With harmonic transition-state theory on optB88-vdW//rev-vdW-DF2, we obtain for the reaction Rh(cod)(Cp)* + H* → Rh(cod)* + CpH* on Rh(211) precovered with 11.2 H per nm² (1.78 nm² cell, cod: 1,5-cyclooctadiene) (remark: the same calculation in rev-vdW-DF2 missed its lab check on clean surfaces' barriers; an adsorbate's ring lies on the surface, and has nearly left its metal; the barrier may be too high, as the path starts above the reactants' lowest state; the barrier may be too low, as DFT didn't follow the whole path; DFT didn't follow the whole path; may be too fast, as any rise to the separated fragments isn't counted) a common logarithm of the rate constant of the forward reaction in s⁻¹ per site, at 200 °C and unit coverages of -4.7, a common logarithm of the rate constant of the forward reaction in s⁻¹ per site, at 300 °C and unit coverages of -1.7 and a common logarithm of the rate constant of the forward reaction in s⁻¹ per site, at 400 °C and unit coverages of 0.5.
With LAK ΔSCF on r2SCAN geometries, we obtain for the O atom (of those within 4 Å) whose 1s level changes most at interstitial H (charge -1) in amorphous InGaZnO4 (remark: not checked against measurements; a learned potential made the glass; without the cell's charged background, about 0.2 eV higher per unit of positive charge; some sites aren't minima in HSE06; some sites include a lasting rearrangement of the glass; most sites probably have a lower form) a mean O 1s core-level binding-energy shift over 66 sites (relative to the O mean in the defect-free film) of -0.32 eV, an O 1s core-level binding energy shift relative to the O average in the defect-free film (minimum over 66 sites) of -1.22 eV, an O 1s core-level binding energy shift relative to the O average in the defect-free film (maximum over 66 sites) of 0.84 eV and an O 1s core-level binding energy shift relative to the O average in the defect-free film, averaged over the 4 sites bonded to 2 Ga and 1 Zn of -0.33 eV.